Crystal & System & Theory & Remark & Result \\
\hline
reactant complex (RC) for the ligand-exchange reaction SiH(CH3)3 + Al(CH3)3 → Si(CH3)4 + AlH(CH3)2 in the gas phase & spin-zero state & PBE0-D3(BJ)//ωB97X-D3(BJ) & not checked against measurements & relative enthalpy at 298 K (vs. separated reactants) -33.4 kJ mol⁻¹ \\
a shorted capacitor of polar (Pca21) Hf0.5Zr0.5O2 (001) between W(110) electrodes & 8 cation planes thick, ordered alloy, bcc W strained to fit the film, abrupt single-domain model, polarization counted from cubic fluorite, with 1/2 O removed and 1/2 N added for each outermost cation at its top interface, polarized away from the top interface & LDA on r²SCAN+rVV10 geometries & not checked against measurements & out-of-plane electric field E_film (negative if opposed to the polarization P) 1.0 MV/cm \\
gas-phase bond fission of BiH2 yielding BiH + H & - & r²SCAN-D4//ωB97X-D3(BJ) & not checked against measurements & ΔE_diss(0 K) 2.12 eV \\
interstitial oxygen in low-density amorphous InGaZnO4 (4.75 g/cm³) & peroxo site, q = 0 geometry: d(O–Zn) = 2.01 Å, d(O–In) = 2.25 Å, d(O′–Ga) = 1.90 Å, d(O′–In) = 2.27 Å & HSE06 (relaxed in HSE06) & a learned potential made the glass; not checked against measurements, and a related check on crystals missed; the RPA puts such levels lower in energy; one site in one model & (0/2-) level's depth below the conduction band minimum 1.02 eV \\
indium zinc oxide (amorphous, 1 In per 1 Zn) & O atom (bonded to 2 In and 2 Zn; 2.87 Å from the defect) at an O vacancy holding one H (charge -1; as H on metal; the missing O was bonded to 1 In and 3 Zn; nearest metals Zn at 1.8 Å, Zn at 2.1 Å, In at 2.2 Å, Zn at 2.4 Å and Zn at 3.3 Å) & DFT-r2SCAN & such values missed their lab check; a learned potential made the glass; it may ionize in a larger cell; metals trap two of the electrons, and in HSE06 such forms are almost never as stable as charge +1 & ¹⁷O NMR quadrupolar coupling parameter C_Q 4.34 MHz; EFG asymmetry parameter η 0.33 \\
wurtzite ZnO doped with Ti (2.08% of cation sites), charge-compensated by cation vacancies (2.08% of cation sites) & cell and ions relaxed to zero stress, single Zn46TiO48 SQS cell & r²SCAN+rVV10 & the same calculation in HSE06 missed its lab check & calculated bandgap (counting any defect levels) 1.2 eV \\
Si(100)-2×1 fully covered by Cl-Si-Si-Cl dimers & one impact of a neutral 25 eV Ar atom, incident along the normal, on a line that passes 1.91 Å from Si 1.2 Å below the top and 0.14 Å from Si 2.5 Å below the top, slab at 0 K, at the moment of the greatest force on the projectile & RPBE on r²SCAN geometries & not checked against measurements; one trajectory, not a mean & E_pot relative to the resting slab plus the isolated projectile 14.48 eV \\
Br adlayer on the Si-terminated t-MoSi2(112) surface & slab area 1.24 × 10⁻¹⁴ cm² per cell & rev-vdW-DF2 & the surface itself rearranges; may be far too high, as forms that rebuild the surface were set aside & work function of the adsorbate-covered surface at 10.5 per nm² 5.25 eV; mean Bader charge per adsorbate at 10.5 per nm² -0.54 e \\
reaction Ta((CH3)3CN)(N(CH3)2)3(g) + 2 SiH3CH3(g) → TaSi2(s) + CH3C(CH2)CH3(g) + 1/3 CH3CHCH2(g) + 3 CH3NCH2(g) + HCN(g) + 13/2 H2(g) & - & r²SCAN+rVV10//rev-vdW-DF2 & this method missed its lab check, putting depositions too far uphill & reaction energy from total electronic energies 7.62 eV; Gibbs reaction energy at 200 °C, all gases at 1 bar each 0.90 eV; Gibbs reaction energy at 300 °C, all gases at 1 bar each -0.27 eV; Gibbs reaction energy at 400 °C, all gases at 1 bar each -1.44 eV \\
hydroxylated monoclinic HfO2(-111), with 2.3 terminal OH and 2.3 bridging OH per nm² & band of the bend of OH bonded to Hf and Zn (the higher in wavenumber of 2 such; one mode per cell) at the reacting site after the step O-H* + ZnEt2 → O-ZnEt* + C2H6, 1.3 nm² cell & rev-vdW-DF2 & such values missed their lab check in r2SCAN+rVV10; the product may have lower forms & ω_harm 846 cm^-1 \\
a-Si3N4 with 4.3 NH2/nm² and 4.3 NH/nm² & reaction [C2H4S2]H* + MoCl5 → [C2H4S2]MoCl4* + HCl at a full inhibitor layer of 1,2-ethanedithiol (bound by ethanedithiol + NH2* → C2H5S2* + NH3; 3.4 per nm²), less one molecule per cell,, 1.16 nm² of surface per supercell & r²SCAN+rVV10 & one patch of a glass that a learned potential made; the reference layer relaxed to a lower form; the slab has a lower form & reacting H-Cl distance at the transition state 1.48 Å; reacting Mo-S distance at the transition state 2.45 Å; reacting S-H distance at the transition state 1.70 Å; reacting Mo-Cl distance at the transition state 2.76 Å \\
otherwise bare anatase TiO2(101) slab carrying 1.7 adsorbed HBr per nm² & periodic surface cell, 1.16 nm² in area & RPBE//r²SCAN+rVV10 & - & vacuum-level shift ΔE_vac from the unmodified surface, with the slab-interior potential as reference 0.58 eV \\
a-In–Ga–Zn–O with cation ratio In:Ga:Zn = 2:1:1 & In atom (bonded to 5 O; to 6 O without the defect; 3.68 Å from the defect) at an O vacancy holding two H (charge +2; as one H on metal and a hydroxyl; the missing O was bonded to 1 In, 1 Ga and 1 Zn; nearest metals Ga at 1.8 Å, Zn at 2.1 Å, In at 2.1 Å, Ga at 3.0 Å and Zn at 3.6 Å) & DFT-r2SCAN & not checked against measurements; a learned potential made the glass; includes a lasting rearrangement of the glass; without the cell's charged background, about 0.2 eV higher per unit of positive charge; with the core hole its sign may differ & initial-state In 1s core-level binding energy shift relative to the In average in the defect-free film 0.34 eV; defect-induced initial-state shift in the In 1s binding energy of the same atom 0.18 eV \\
dissociative ionization of gaseous Hf(NCO)2 to Hf(NCO)⁺ + NCO + 2e⁻ by electron impact & - & ωB97M-V//ωB97X-D3(BJ) & not checked against measurements; spin-contaminated & thermochemical threshold at 0 K 12.03 eV \\
wet-etch step in which aqueous HF2⁻ breaks the Ge-H bond of SiGe (modeled as the cluster Ge(SiH3)2F-H) & 1 M etchant, +3 explicit H2O, direct reaction, no adduct formed & ωB97M-V/SMD//B3LYP-D4 & this method missed its lab check; ωB97M-V's barriers for Ge and SiGe are far above those from measured etch rates & effective activation Gibbs energy at 25 °C (maximum rise above the lowest preceding minimum, reactants included) 115.2 kJ mol⁻¹; log₁₀(k_TST/s⁻¹) per bond (25 °C, [etchant] = 1 M) -7.4; dilute-limit log k at 25 °C (k = second-order Eyring rate constant per bond in M⁻¹ s⁻¹) -7.4 \\
CH3CHCH2(a) → CH2CHCH2(a) + H(a) on the Si-terminated (111) face of CoSi2 & - & r²SCAN+rVV10//rev-vdW-DF2 & the same calculation in rev-vdW-DF2 missed its lab check & transition-state energy relative to the adsorbed reactant 0.81 eV; energy of the activated complex relative to the reactant in the gas phase -0.14 eV \\